| formula | space group | theory | remark | ΔE_mix vs. P4/nmm SrAu3Ga and P4/nmm SrPd3Ga [meV atom⁻¹] |
|---|---|---|---|---|
| Sr2Pd5AuGa2 | P4mm | LDA | doubtful: it includes the strain energy of another functional's geometry | -20.43 |